Task: estimate the r2SCAN ΔSCF result for a Ga atom (with a share of the trapped electrons; neighbours O at 1.82, 1.85 and 1.87 Å; nearest metal In at 2.62 Å; 1.87 Å from the defect) at an O vacancy (charge 0; the missing O was bonded to 2 In and 1 Ga; nearest metals Ga at 1.9 Å, In at 1.9 Å, In at 2.4 Å, Zn at 3.3 Å and Zn at 3.4 Å) in low-density amorphous InGaZnO4 (4.75 g/cm³) (remark: not checked against measurements; a learned potential made the glass; the structure isn't a minimum in HSE06).
Answer: Ga 2p core-level binding energy shift relative to the Ga average in the defect-free film -0.64 eV

Q: What does r2SCAN+rVV10 give for the reaction SiHCl3(g) + H* → SiHCl2* + HCl(g) (exchange with a surface group; the two bonds swap partners) at a surface Ge atom on H-passivated Ge(111) (1.25 nm² cell)?
A: The R(Si-Ge) in the transition-state geometry, new bond is 2.71 Å, the R(Cl-H) in the transition-state geometry, new bond is 1.81 Å, the R(Si-Cl) in the transition-state geometry, bond broken is 2.73 Å, the R(Ge-H) in the transition-state geometry, bond broken is 1.84 Å and the lower bound on ν‡ (imaginary mode, absolute value) is 579 1/cm.